amorphous indium gallium oxide with an atomic In:Ga ratio of 1:5, O atom (bonded to 3 Ga; 3.22 Å from the defect) at an O vacancy (charge 0; the missing O was bonded to 4 Ga; nearest metals Ga at 1.3 Å, Ga at 1.6 Å, Ga at 2.3 Å, Ga at 2.3 Å and Ga at 3.4 Å) by r2SCAN (remark: not checked against measurements; a learned potential made the glass; with the core hole its sign may differ) => initial-state chemical shift of the O 1s binding energy from its mean in the defect-free film 0.02 eV, O 1s binding energy shift without final-state effects, relative to the same atom in the absence of the defect -0.04 eV
B11 CuTi, cell and coordinates from the r²SCAN meta-GGA by PBEsol => areal ballistic conductance for transport normal to the (001) plane 0.561 ×10¹⁵ S/m², areal ballistic conductance for transport normal to the (100) plane 0.753 ×10¹⁵ S/m², areal ballistic conductance for transport normal to the (110) plane 0.721 ×10¹⁵ S/m², areal ballistic conductance for transport normal to the (101) plane 0.730 ×10¹⁵ S/m², areal ballistic conductance for transport normal to the (111) plane 0.716 ×10¹⁵ S/m²
gaseous Ge(OMe)3, name: trimethoxogermanium by CCSD(T)//ωB97X-D3(BJ) (remark: not checked against measurements) => first vertical ionization energy 8.18 eV, adiabatic IE 6.96 eV, EA (vertical) 1.64 eV, electron affinity E(optimized neutral) − E(optimized anion) 2.57 eV, anion vertical detachment energy 3.43 eV
orthorhombic Pca2_1 HfO$_2$ with Al and Ce on 6.25% and 3.12% of the cation sites and compensating V_O on 1.56% of the O sites, zero stress, single Hf$_{29}$Al$_2$CeO$_{63}$ SQS, single domain, axis 1 ∥ long axis, axis 3 ∥ P (fluorite reference) by r2SCAN+rVV10 => clamped-ion term e33^(0) 0.57 C m⁻², e33, ionic part -2.13 C m⁻², C33 at fixed internal atomic coordinates 447 GPa
IGZO (InGaZnO$_4$) (P2/m), N incorporated on the O sublattice, cation-ordered cell, O site with 2 Ga + 2 Zn neighbours and average bond length 2.03 Å, M = 1 μB at charge 0, M = 0 μB at charge -1 by HSE06 (remark: such values missed their lab check) => lattice relaxation energy in charge state 0, starting from the relaxed structure of charge state -1 1.03 eV, S (q = 0, from the q = -1 geometry) 36, effective mode energy in charge state 0, one-dimensional 0/-1 configuration coordinate 24 meV, lattice relaxation energy in charge state -1, starting from the relaxed structure of charge state 0 1.18 eV, S (q = -1, from the q = 0 geometry) 36, effective mode energy in charge state -1, one-dimensional 0/-1 configuration coordinate 29 meV
monoclinic HfO2 (P21/c), interstitial W, charge -1, spin 1/2, about C1 symmetry, nucleus: Hf with 7 O at 2.07 to 2.24 Å, 2.88 Å from the atom with the most spin by HSE06 => local spin population from Voronoi analysis 0.017 electrons, d contribution to the site's PAW-sphere spin magnetisation 0.017 electrons
amorphous oxide with a metal composition of In:Ga:Zn = 2:3:1, In atom (neighbours O at 2.09, 2.10, 2.12, 2.21 and 2.31 Å; nearest metal Ga at 3.13 Å; 2.37 Å from the defect) at an O vacancy (charge +1; the missing O was bonded to 2 In and 2 Ga; nearest metals In at 2.0 Å, In at 2.4 Å, Ga at 2.4 Å, Ga at 2.7 Å and Zn at 3.1 Å) by r2SCAN (remark: not checked against measurements; a learned potential made the glass; it may ionize in a larger cell; this method's Ga and In couplings were 30 to 70% too small in two measured radicals; the isotropic part lacks core polarization; this form is never the stable one in HSE06) => a$_{iso}$(¹¹⁵In) 429 MHz, smallest-magnitude eigenvalue of the In-115 hyperfine matrix 415 MHz, ¹¹⁵In hyperfine interaction along the principal axis of second-strongest coupling 417 MHz, largest-magnitude principal value of the ¹¹⁵In hyperfine tensor 453 MHz
V_O with added H near the a-HfO$_2$/a-In$_2$O$_3$ interface, in the amorphous HfO$_2$, 2.0 Å away from interface 1 by r2SCAN (remark: one site in one model; shallow levels aren't counted; the passivant doesn't stay bonded at the defect) => charge state stable throughout the band gap of amorphous In$_2$O$_3$ 3 e
isolated chlorine adatom on the clean (0001) face of alpha-phase Al$_2$O$_3$ by r2SCAN+rVV10 (remark: may depend on the cell and k-mesh) => shortest adatom–Al bond length at the global-minimum site 2.13 Å, elevation above the unadsorbed surface's outermost atom at the energetically lowest site 2.63 Å, Bader charge in the most favourable adsorption site -0.78 e, adatom local spin magnetic moment, magnitude, by Hirshfeld analysis at the energetically most favorable site 0.08 Bohr magnetons
through-layer Se divacancy on neighbouring sites of the two faces of free-standing single-layer 1T-PtSe$_2$ by rev-vdW-DF2 (remark: such values missed their lab check) => transition level ε(0/+1) measured from the VBM 0.11 eV, transition level ε(0/+1) measured down from the CBM 1.19 eV, vacuum-aligned ε(+1/0) -5.75 eV, transition level ε(-1/0) measured from the VBM 1.20 eV, transition level ε(-1/0) measured down from the CBM 0.10 eV, vacuum-aligned ε(0/-1) -4.66 eV
nickel monoaluminide (NiAl) (Pm$\bar{3}$m), (2 $\bar{1}$ 1) face, unreconstructed, vicinal to Al-ended (100), lowest-energy edge termination in PBEsol at midway chemical potentials, whose least coordinated atom is Al with 6 neighbours, stoichiometric by RPBE on rescaled PBEsol geometries (remark: not checked against measurements) => surface energy γ (chemical potentials midway between the pure elements' limits) 1.8 J/m2
Ru (P63/mmc), dissolved Ag by r2SCAN (remark: this method missed its lab check on differences between solutes) => activation energy for vacancy-mediated diffusion at equilibrium, referenced to the most stable site 4.71 eV